crystal & symmetry & case & method & remark & result & measured \\
\hline
NaLiSrSiO$_4$ & I-4, tetragonal & -3% biaxial strain in the (001) plane, other dimensions held & G0W0+BSE & - & binding energy of the lowest zero-momentum exciton 0.759 eV; excitation energy of the lowest-lying bright excitonic state 7.072 eV; 589 nm refractive index with excitonic contributions included 1.752 & - \\
CsAgCl2 & R-3m & - & HSE06+BSE & - & binding energy of the lowest zero-momentum exciton 2.644 eV; excitation energy of the lowest-lying bright excitonic state 4.050 eV; 589 nm refractive index with excitonic contributions included 1.643 & - \\
Ag$_3$SiF$_7$ & Cm, monoclinic & - & HSE06+BSE & - & binding energy of the lowest zero-momentum exciton 1.459 eV; excitation energy of the lowest-lying bright excitonic state 2.181 eV & - \\
CdH$_4$O$_2$Br$_2$ & C2/m, monoclinic & on the lattice of MgH4O2Br2 & G0W0+BSE & - & binding energy of the lowest zero-momentum exciton 0.609 eV; 589 nm refractive index with excitonic contributions included 1.775 & - \\
Sr$_3$Ti$_2$SnO$_9$ & P-3m1, trigonal & - & HSE06+BSE & - & binding energy of the lowest zero-momentum exciton 0.762 eV; excitation energy of the lowest-lying bright excitonic state 3.697 eV; 589 nm refractive index with excitonic contributions included 2.232 & - \\
NaK2Rb2F5 & C2/m & - & HSE06+BSE & - & binding energy of the lowest zero-momentum exciton 1.465 eV; excitation energy of the lowest-lying bright excitonic state 6.458 eV; 589 nm refractive index with excitonic contributions included 1.470 & - \\
alpha-CF$_4$ & C2/c, monoclinic & at 1 GPa & HSE06+BSE & - & binding energy of the lowest zero-momentum exciton 3.380 eV; excitation energy of the lowest-lying bright excitonic state 9.775 eV; 589 nm refractive index with excitonic contributions included 1.365 & - \\
ZrW$_2$O$_8$ & C2/m, monoclinic & - & HSE06+BSE & - & binding energy of the lowest zero-momentum exciton 1.352 eV; excitation energy of the lowest-lying bright excitonic state 3.688 eV; 589 nm refractive index with excitonic contributions included 2.063 & - \\
Li5CuO4 & C2/m & -1.5% biaxial strain in the (100) plane & HSE06+BSE & - & binding energy of the lowest zero-momentum exciton 2.185 eV & - \\
BaCO3 & R3m & -0.5% biaxial strain in the (0001) plane & HSE06+BSE & - & binding energy of the lowest zero-momentum exciton 2.091 eV; 589 nm refractive index with excitonic contributions included 1.784 & unstrained BaCO3 (Pnma): refractive index 1.6 (pigment) \\
Ta$_2$O$_5$ & C2/m, monoclinic & - & HSE06+BSE & doubtful: a label or description may not fit the structure that was computed & binding energy of the lowest zero-momentum exciton 0.730 eV & - \\
SiO2 & R32 & at 10 GPa & HSE06+BSE & - & binding energy of the lowest zero-momentum exciton 1.220 eV; 589 nm refractive index with excitonic contributions included 1.553 & SiO2 (quartz, P3121) at ambient pressure: refractive index 1.543 (single crystal, at 755 nm); SiO2 (α-quartz, P3121) at ambient pressure: exciton binding energy 0.6 eV (single crystal, approximate, absorption edge minus first exciton peak) \\